{"formula": "Ni2PdSe6", "sg": "No. 12", "xc": "DFT-HSE06", "computed VBM–CBM gap [eV]": 0.0}
{"formula": "LaCrSi2", "sg": "No. 63", "xc": "DFT-r2SCAN", "computed VBM–CBM gap [eV]": 0.0}
{"formula": "CeTeS", "sg": "No. 62", "xc": "DFT-HSE06", "computed VBM–CBM gap [eV]": 0.0}
{"formula": "Li2CePuCl8", "sg": "No. 10", "xc": "DFT-HSE06", "computed VBM–CBM gap [eV]": 3.6}
{"formula": "Y6SnSe4", "sg": "No. 63", "xc": "DFT-HSE06", "computed VBM–CBM gap [eV]": 0.0}
{"formula": "CoCrS3", "sg": "No. 11", "xc": "DFT-HSE06", "computed VBM–CBM gap [eV]": 0.8}
{"formula": "AlV3O9", "sg": "No. 15", "xc": "DFT-HSE06", "computed VBM–CBM gap [eV]": 3.9}
{"formula": "SrRh2Zn", "sg": "No. 166", "xc": "DFT-r2SCAN", "computed VBM–CBM gap [eV]": 0.0}